Calculated properties

fcc Au(100) on tetragonal SnO₂(110) by r2SCAN+rVV10 with HSE06 band edges (remark: this method failed a lab check: a barrier's change between two metals on one substrate) -> Schottky barrier Φn -0.0490 eV, Schottky barrier Φp 2.90 eV [measured: Au on SnO2: Schottky barrier for electrons 0.98 eV (298 K, photoresponse)]
Rh–InAlP₂(110) interface by r2SCAN with HSE06 band edges (remark: this method failed a lab check: a barrier's change between two contacts on one III–V crystal; this method failed a lab check: a barrier's change between two nitrides or other such compounds on Si or Ge) -> Schottky barrier Φn 1.19 eV, Schottky barrier Φp 1.04 eV
R-3m PtCoO2(01-12) on F-43m ScAuSn(110) by r2SCAN+rVV10 with HSE06 band edges (remark: this method failed a lab check: a barrier's change between two metals on one substrate) -> Schottky barrier Φn 0.298 eV, Schottky barrier Φp -0.142 eV
β′-NbRu(101) on 2H-AgAlO₂(101̄0) by r2SCAN+rVV10 with HSE06 band edges (remark: this method failed a lab check: a barrier's change between two metals on one substrate) -> Schottky barrier Φn 1.02 eV, Schottky barrier Φp 1.86 eV
trigonal Ni₂In₃(0001) on monoclinic AlNbO₄(201̄) by r2SCAN+rVV10 with HSE06 band edges (remark: this method failed a lab check: a barrier's change between two metals on one substrate) -> Schottky barrier Φn 1.93 eV, Schottky barrier Φp 3.19 eV
P4/mmm CoPt(100) on Fd-3m C(100) by r2SCAN+rVV10 with HSE06 band edges (remark: this method failed a lab check: a barrier's change between two metals on one substrate) -> Schottky barrier Φn 4.45 eV, Schottky barrier Φp 0.852 eV
ZrSi₂–BeTe(110) interface by r2SCAN with HSE06 band edges (remark: this method failed a lab check: a barrier's change between two contacts on one III–V crystal; this method failed a lab check: a barrier's change between two nitrides or other such compounds on Si or Ge) -> Schottky barrier Φn 1.87 eV, Schottky barrier Φp 0.541 eV
cubic TiN(100) on trigonal BaMg₂Bi₂(0001) by r2SCAN+rVV10 with HSE06 band edges (remark: this method failed a lab check: a barrier's change between two metals on one substrate) -> Schottky barrier Φn 0.235 eV
bcc K(111) on trigonal HfSe₂(0001) by r2SCAN+rVV10 with HSE06 band edges (remark: this method failed a lab check: a barrier's change between two metals on one substrate) -> Schottky barrier Φn 0.157 eV, Schottky barrier Φp 0.842 eV
CsCl-type PrHg(100) on cubic RbF(100), fit 2 by r2SCAN+rVV10 with HSE06 band edges (remark: this method failed a lab check: a barrier's change between two metals on one substrate; 4f levels left out) -> Schottky barrier Φn 0.345 eV, Schottky barrier Φp 7.40 eV
hexagonal SrAg₅(101̄0) on cubic InP(100) by r2SCAN+rVV10 with HSE06 band edges (remark: this method failed a lab check: a barrier's change between two metals on one substrate) -> Schottky barrier Φn 0.229 eV, Schottky barrier Φp 1.15 eV
cubic LaMg₂(110) on tetragonal CdZnTe₂(112) [zincblende (110)] by r2SCAN+rVV10 with HSE06 band edges (remark: this method failed a lab check: a barrier's change between two metals on one substrate) -> Schottky barrier Φn 0.366 eV, Schottky barrier Φp 1.16 eV
I4/mcm CuAl2(101) on I4/mmm K2HgO2(101), fit 3 by r2SCAN+rVV10 with HSE06 band edges (remark: this method failed a lab check: a barrier's change between two metals on one substrate) -> Schottky barrier Φn 0.439 eV, Schottky barrier Φp 2.85 eV
Cu–InGaP₂(110) interface by r2SCAN with HSE06 band edges (remark: this method failed a lab check: a barrier's change between two contacts on one III–V crystal; this method failed a lab check: a barrier's change between two nitrides or other such compounds on Si or Ge) -> Schottky barrier Φn 0.838 eV, Schottky barrier Φp 0.896 eV
hexagonal NbSe₂(0001) on orthorhombic GeF₂(101) by r2SCAN+rVV10 with HSE06 band edges (remark: this method failed a lab check: a barrier's change between two metals on one substrate) -> Schottky barrier Φn 3.66 eV, Schottky barrier Φp 1.48 eV
cubic TmAu(110) on cubic CuI(110) by r2SCAN+rVV10 with HSE06 band edges (remark: this method failed a lab check: a barrier's change between two metals on one substrate; 4f levels left out) -> Schottky barrier Φn 1.37 eV, Schottky barrier Φp 1.18 eV
Gd₃Si₅–Si(110) interface, with S segregated at the interface by r2SCAN with HSE06 band edges (remark: this method failed a lab check: a barrier's change on adding atoms; 4f levels left out) -> Schottky barrier Φn 0.617 eV, Schottky barrier Φp 0.502 eV
bcc Ta(110) on wurtz-stannite Cu₂MgSiS₄(110) by r2SCAN+rVV10 with HSE06 band edges (remark: this method failed a lab check: a barrier's change between two metals on one substrate) -> Schottky barrier Φn 1.37 eV, Schottky barrier Φp 1.74 eV
fcc Al(100) on chalcopyrite-type CuPN₂(101) by r2SCAN+rVV10 with HSE06 band edges (remark: this method failed a lab check: a barrier's change between two metals on one substrate) -> Schottky barrier Φn 1.97 eV, Schottky barrier Φp 1.32 eV
HfO₂(1̄11) (baddeleyite structure)–Mo(110) interface by r2SCAN+rVV10 with HSE06 band edges -> Schottky barrier Φn 1.82 eV
Hf on Si(110) by r2SCAN with HSE06 band edges -> Schottky barrier Φn 0.316 eV, Schottky barrier Φp 0.803 eV [measured: Hf on Si: Schottky barrier for electrons 0.58 eV (300 K, n-type), Schottky barrier for holes 0.9 eV (p-type)]
I4/mmm TiAl3(001) on Pnma CaTiO3(010) by r2SCAN+rVV10 with HSE06 band edges (remark: this method failed a lab check: a barrier's change between two metals on one substrate) -> Schottky barrier Φn 0.269 eV, Schottky barrier Φp 3.66 eV
fcc Cu(110) on cubic Y₃Al₅O₁₂(110) by r2SCAN+rVV10 with HSE06 band edges (remark: this method failed a lab check: a barrier's change between two metals on one substrate) -> Schottky barrier Φn 2.26 eV, Schottky barrier Φp 3.99 eV
ZrO₂(1̄11) (baddeleyite structure)–RuAl(110) interface by r2SCAN+rVV10 with HSE06 band edges -> Schottky barrier Φn 1.54 eV